{"compound": "bare rutile GeO2(110)", "system": "ordered monolayer of the sulfonic acid C12H26O3S (R-SO3H → RSO3* + H*, R = dodecyl, H* on a surface anion)", "method": "optB88-vdW on rev-vdW-DF2 geometries", "remark": "not checked against measurements; sensitive to the slab's thickness; a small difference, which magnifies errors", "reaction energy per additional molecule as coverage goes from 2.80 to 3.74 nm⁻² (negative if favourable) [eV]": -2.7}
{"compound": "bare tetragonal SrTiO3(001), TiO2-ended", "system": "ordered monolayer of the amine C18H39N (R-NH2 → RNH2*, R = octadecyl)", "method": "optB88-vdW on rev-vdW-DF2 geometries", "remark": "not checked against measurements; a small difference, which magnifies errors", "reaction energy per additional molecule as coverage goes from 3.30 to 4.95 nm⁻² (negative if favourable) [eV]": -2.9}